Computed values

[r²SCAN] Hf6VBi2 [#157], phosphorus-on-bismuth substitution, sublattice concentration 1/6: substitution energy = -1.75 eV
[vdW-DF-cx] La4Ti3O12 [#148], bismuth-on-titanium substitution (site 2 of 2), sublattice concentration 1/6 (remark: doubtful: it includes the strain energy of another functional's geometry): substitution energy = 8.90 eV
[HSE] CsCu4S3 [P4/mmm], Co substituting for Cu, 1 in 16 (remark: doubtful): substitution energy = -1.22 eV
[HSE] SrY2O4 [Fd-3m], Ca substituting for Y, 1 in 8: substitution energy = 5.17 eV
[LDA] Hf2S [#194], indium-on-hafnium substitution, sublattice concentration 1/16 (remark: doubtful: it includes the strain energy of another functional's geometry): substitution energy = 1.12 eV
[r²SCAN] BaCaZnIn [#216], hafnium-on-calcium substitution, sublattice concentration 1/8 (remark: doubtful): substitution energy = 1.40 eV
[r²SCAN] Ti2CoGa [#123], palladium-on-cobalt substitution, sublattice concentration 1/8: substitution energy = -0.38 eV
[SevenNet-0 (machine-learned potential)] Cu2NiZnTe4 [#121], selenium-on-tellurium substitution, sublattice concentration 1/16: substitution energy = -0.21 eV
[SG4] MoP2 [Cmc21], Sb substituting for Mo, 1 in 12 (remark: doubtful: it includes the strain energy of another functional's geometry): substitution energy = 5.17 eV
[HSE] TiSi3C4 [#38], hafnium-on-titanium substitution, sublattice concentration 1/6 (remark: doubtful: the cell isn't fully relaxed): substitution energy = 0.85 eV
[MACE-MPA-0 (machine-learned potential)] chalcopyrite CdGeP2 [I-42d], Co substituting for Ge, 1 in 8: substitution energy = 0.27 eV
[GGA-PBEsol] CaMg2Au2 [#10], nickel-on-gold substitution, sublattice concentration 1/12: substitution energy = 1.25 eV